Computed values

Hf₂NbN₂ in R3̄m, No. 166 by WC => calculated energy band gap 0.00 eV
CaGe2AsP in P2/m by HSE06 (remark: doubtful: it includes the strain energy of another functional's geometry) => formation energy -0.42 eV per atom
Zr2Ge in I4/mcm by HSE06 => bulk modulus 130 GPa
InRhPdZn in F-43m, on the lattice of CdRhPdZn by PBEsol => mean density of states in a window of roughly ±0.2 eV centred on EF 0.485 states/eV per atom, Fermi velocity averaged over the Fermi surface 5.378 10⁵ m/s
VRh in Pm-3m by WC => mean density of states in a window of roughly ±0.2 eV centred on EF 1.557 states/eV per atom, Fermi velocity averaged over the Fermi surface 2.867 10⁵ m/s, spin polarization P close to the Fermi level 53.70 %, maximum spin magnetic moment on a single atom 1.188 Bohr magnetons
V₃CrSe₈ in P3̄m1, No. 164 by rVV10 (remark: doubtful) => polycrystalline shear modulus in the Voigt-Reuss-Hill approximation 21.64 GPa, modulus of elasticity (Hill average) 54.08 GPa, c11 95.63 GPa, c12 11.88 GPa, c13 23.08 GPa, c33 38.80 GPa
Cs₂MoOBr₅ in I4mm, No. 107 by HSE06 => atomic volume 36.2 Å^3/atom
TiCoSi in P4/nmm, No. 129 by LDA => atomic volume 12.6 Å^3/atom
Gd₃GaO₆ in Cm, No. 8 by SevenNet-0 (machine-learned potential) => bulk modulus 64 GPa
BaPb₂Te₃ in P3̄m1, No. 164 by PBEsol => CBM effective mass 0.17 m₀
YNi₂GeSb in Fmm2, No. 42 by PBEsol+DMFT => largest long-lived d-shell local moment in the paramagnetic state 0.042 Bohr magnetons, largest instantaneous d-electron local moment 0.946 Bohr magnetons, quasi-particle mass in units of the bare band mass 1.172
NaAlGeO₄ in I4̄, No. 82 by SCAN+rVV10 => atomic volume 13.7 Å^3/atom